- KAgNaIrH₆ (#216): r²SCAN+D3(BJ) (remark: doubtful: the cell and its end members may not have kept one structure) excess enthalpy over a mechanical mixture of Fm3̄m K₂NaIrH₆ and Fm3̄m Ag₂NaIrH₆ 12.98 meV/atom